r²SCAN run on Co2Y7Te2 in #44 finished: C44 = 33.0 GPa, C55 = 32.9 GPa, C66 = 43.1 GPa
r²SCAN+rVV10 run on Ge5As2Te8 in C2/m finished: avg. Bader charge (Ge) = 0.39 e, avg. Bader charge (As) = 0.09 e, avg. Bader charge (Te) = -0.27 e
r²SCAN+U run on Mn5Zn4Te3O18 in #15 finished: calculated direct band gap = 1.02 eV, calculated band-gap energy (incl. SOC) = 1.02 eV
r²SCAN run on YEuGe2O7 in #5, 151Eu Mössbauer spectrum finished: isomer shift at Eu nuclei (EuF3 standard) = 1.8 mm/s